Calculated properties

## adsorbate-free Ru(0001), C atom (bonded to H, 2 C and Mo; C-C 1.39 to 1.42 Å, C-Mo 2.40 Å; one of 5 alike) of intact adsorbed Mo(C6H6)2, coverage 0.99 per nm²
r2SCAN on r2SCAN+rVV10 geometries results
remark: partly dissociated, with a bond stretched by over 18%; at best metastable, as a reacted form is lower
net Bader charge of the carbon atom in the ground state: -0.09 e
max–min spread in initial-state C 1s chemical shifts among like atoms: 0.28 eV

## α-AlF3(01-12) at the hexacoordinated surface site, ligand transfer F* + AlCl(CH3)2 → Cl* + AlF(CH3)2, which hands Cl to a top Al atom (originally bonded to 6 F; already with 1 Cl in place of as many F), 1.92 nm² cell
r2SCAN+rVV10 results
remark: not checked against measurements
adsorption energy of the reactant in the initial state, negative when bound: -2.25 eV

## reaction Ir(EtCp)(chd)* → Ir(cyclo[CH2CHCHCHCHCH])(EtCp)* + H* on Ir(111) precovered with 3.7 NH per nm², 1.61 nm² cell, chd: 1,3-cyclohexadiene
harmonic transition-state theory on rev-vdW-DF2 results
remark: this method missed its lab check on clean surfaces' barriers; the layer has a lower arrangement that the search missed; the search may have missed a lower arrangement of the layer; any barrier to entering the layer is left out; may be too fast, as any rise to the separated fragments isn't counted
common logarithm of the reaction probability per surface collision from the gas phase at 300 °C, layer blocking not included: -4.6

## amorphous In2O3 (a-In2O3), O atom (bonded to 4 In at 2.15 to 2.28 Å), defect-free, quenched sample 6
r2SCAN with semicore states results
remark: such values missed their lab check; a learned potential made the glass
nuclear quadrupole coupling constant C_Q of ¹⁷O: 2.21 MHz

## ordered Hf0.5Zr0.5O2 in Pc, #7, C_O center, on the O site with 2 Hf + 2 Zr neighbours at a mean 2.19 Å, net spin 0 μB at charge +2 and 1 μB at charge +1, in a metastable form at charge +1
HISS results
remark: it has rearranged away from the named sites; one charge is never the lowest (negative U); such barriers missed their lab check, and real ones can be far lower
Marcus electron-capture barrier, q = +2: 0.02 eV

## calcium difluoride in Fm-3m, #225, Re_Ca center
DD-RSH-CAM results
emission FWHM at 300 K for hole capture in charge state +1: 0.85 eV

## near-interface Ga dangling bond (N3 backbonds) + CH3, Si3N4 on polar GaN, 0.6 Å into the GaN from interface 1, the Ga face, (0001), of GaN against Si3N4
DFT (r2SCAN) results
remark: one site in one model; its depth differs with its charge; this method missed its lab check
C-H bond distance, charge state 0: 1.082 angstrom
ν̃_harm(C-H), charge state 0: 3150 1/cm
anharmonic ν(C-H), q = 0: 3027 1/cm
C-D stretch frequency in the harmonic approximation, charge state 0: 2313 1/cm
anharmonic ν(C-D), q = 0: 2246 1/cm

## AlH3* + CuI* → AlH3I* + Cu* on Al/Cu-terminated θ-CuAl2(101)
harmonic transition-state theory on optB88-vdW//rev-vdW-DF2 results
remark: the same calculation in rev-vdW-DF2 missed its lab check on barriers; further bonds break past the saddle
log10 k_fwd (s⁻¹ per site, unit coverages) at 200 °C: 9.3
log10 k_fwd (s⁻¹ per site, unit coverages) at 300 °C: 9.9
log10 k_fwd (s⁻¹ per site, unit coverages) at 400 °C: 10.2
log10 of the reverse rate constant in s⁻¹ at 300 °C, per site at unit coverages: 11.6